First-principles data

1. B-substituted siliceous LAU with 2 Ge and charge-compensating Sr: PBE-D4 Eb(CO) 62.4 kJ/mol, Eb(CO2) 76.1 kJ/mol, mass per unit volume 2.45 g/cc, maximum diameter of a sphere that can diffuse through 2.4 Å